formula, system, functional, remark, shear surface stress along the 5.06 Å cell edge (absolute value) [N/m]
isolated slab with 6 metal-atom layers built from bulk ferroelectric Pca21 Hf0.5Zr0.5O2 in the (010) orientation, "spontaneous polarization along c, Hf and Zr on alternating atomic planes, substitutional NH on O sites at 2 per 27 Å² of each surface", r2SCAN+rVV10, not checked against measurements, 0.11